Formula & Space group & Method & Shear modulus [GPa] & Young's modulus [GPa] \\
\hline
triclinic Ni₇Rh₂O₁₀ & #2 & r²SCAN+U & 90 & 233 \\
orthorhombic KHf₄Nb₂N₉ & #63 & DFT (r2SCAN) & 39 & 101 \\
trigonal NaTi₆B₁₀Sb₂ & #164 & r²SCAN+rVV10 & 107 & 261 \\
tetragonal ScZr₂Pd₂ & #139 & DFT (r2SCAN) & 43.2 & 116 \\
thortveitite-type In₂Ge₂O₇ & - & DFT (r2SCAN) & 54 & 144 \\
orthorhombic ordered Hg₀.₂₅Cd₀.₇₅O & #31 & DFT (r2SCAN) & 11 & 33 \\
UO2(SeO3) & P21/m & r²SCAN+D4 & 24 & 57 \\
La6Ac2O10NF & P2/m & DFT (r2SCAN) & 42 & 112 \\